Simulation summary

At the MACE-MPA-0+D3(BJ) (machine-learned potential) level, ZrHfBr₈ [P2] shows a lowest q = 0 optical phonon frequency ν_opt (minus sign if imaginary) of 32.72 1/cm. According to PET-MAD-S 1.6 (machine-learned potential), CuAgCaSi₂ [I4̄m2] has a formation energy of -0.3 eV/atom. At the GGA-PBEsol level, Cd₂GeSiP₄ [I4̄] shows an elastic stiffness coefficient c13 of 62.17 GPa, an elastic stiffness coefficient c33 of 103.3 GPa, an elastic stiffness coefficient c44 of 51.66 GPa, a Poisson's ratio from the Hill-averaged bulk and shear moduli of 0.287, a polycrystalline longitudinal elastic wave velocity vl of 5.460 km/s and a transverse wave speed cT in a polycrystalline solid of 2.982 km/s. At the r²SCAN level, trigonal Ge₂Bi₂Te₅ shows a theoretical energy gap of 0.8 eV. At the GGA-PBEsol level, Pb₃Sr₂BaSe₄S₂ [C2] shows an average volume per atom of 29 Å³ per atom. At the r²SCAN level, GaCdCuS₃ [Cm] (+1.5% biaxial strain in the (001) plane) shows an energy difference ΔE with respect to the unstrained lattice of 2.735 meV per atom and an avg. in-plane stress (+ = tension) of 1.401 GPa. According to HSE, Al₆CuAg₂ [P3̄m1] has a formation energy of 0.0 eV/atom. According to LDA, delafossite AlAgO₂ [R3̄m] (+2.4% biaxial strain in the (10-10) plane) has a lowest q = 0 optical phonon frequency ν_opt (minus sign if imaginary) of 106.7 1/cm, an average electronic part of the relative permittivity of 6.034 and a polarization-averaged long-wavelength refractive index of 2.456. According to OFR2, CdAg2ZrS4 [I-4] has an average electron effective mass of 0.67 m0. At the rVV10 level, FeB₂ [P6/mmm] shows a magnetization M of 0.2 μB per atom. At the r²SCAN level, AlGaP₂ [P3m1] (remark: without LO-TO splitting) shows a highest phonon wavenumber at q = 0 (without LO–TO splitting) of 442 1/cm. At the vdW-DF3-opt2 level, PtSSe [P3̄m1] shows a mean density of states in a window of roughly ±0.2 eV centred on EF of 0.141 states/eV per atom. According to LDA, GaAlPAs [R3m] has an average volume per atom of 21 Å³ per atom. At the GGA-PBEsol level, HfGeSe₄ [I4₁/a] shows a B0 of 80 GPa. At the rev-vdW-DF2 level, V₂ZrB₆ [P6/mmm] (remark: doubtful: it includes the strain energy of another functional's geometry) shows a formation energy of -0.8 eV/atom. At the HSE12 level, Sn₄Ni₂Pd [R3̄m] shows a mean density of states in a window of roughly ±0.2 eV centred on EF of 0.250 states/eV per atom. At the Stillinger-Weber (force field) level, Cd₅S₄Te [I4̄m2] (remark: without LO-TO splitting) shows a highest phonon wavenumber at q = 0 (without LO–TO splitting) of 379 1/cm. According to r²SCAN, Cu₂SrGeP [I4mm] has an intrinsic resistivity at 300 K of 16 uOhm cm. According to r²SCANh, Sr2SCl2 [R-3m] has a theoretical energy gap of 4.9 eV. According to r²SCAN, Ir₂Zr₂Ca [I4/mmm] has a lowest q = 0 optical phonon frequency ν_opt (minus sign if imaginary) of 98.80 1/cm. At the PBEsol+D3 level, BCl₃ [P6₃/m] shows a lowest q = 0 optical phonon frequency ν_opt (minus sign if imaginary) of 48.97 1/cm. At the GGA-PBEsol level, SnLaZn [P4/nmm] shows a formation energy of -0.6 eV/atom. At the GGA-PBEsol level, chalcopyrite InLiTe₂ [I4̄2d] (+0.8% biaxial strain in the (110) plane) shows a lowest q = 0 optical phonon frequency ν_opt (minus sign if imaginary) of 39.21 1/cm, an average electronic part of the relative permittivity of 7.348 and a polarization-averaged long-wavelength refractive index of 2.711. According to GGA-PBEsol, CdAuCs₂I [P4/nmm] has a unit cell dimension a of 5.248 angstrom, a lattice parameter c of 16.29 angstrom, a ρ_calc of 5.197 g/cm^3, a mean nearest-neighbour distance of 3.320 angstrom, a minimum distance from Au to its nearest neighbors of 2.803 angstrom and a maximum first-shell bond length around gold of 2.803 angstrom.